Calculated properties

Q: What does BEEF-vdW give for Zr12C6As2PSe3 (space group P-62m) (remark: doubtful: it includes the strain energy of another functional's geometry)?
A: The formation energy referenced to the P-6m2 phases of Zr4C2PSe and Zr4C2AsSe is 3.001 meV per atom.

Q: What does r²SCAN give for the (110) surface of Mn4FePtNi4 (space group P4mm) (8.2 Å film)?
A: The total magnetic moment per atom is 2.22 μ_B/atom.

Task: estimate the HSE result for Pb substituting for V (7-fold site) in V5Se4 (space group I4/m) (1 in 15) (remark: doubtful: it includes the strain energy of another functional's geometry).
Answer: substitutional energy 3.32 eV

Q: What does GGA-PBEsol give for the (100) surface of Rb2PdP2 (space group Cmcm) (6.5 Å film)?
A: The surface energy σ is 0.21 J/m2.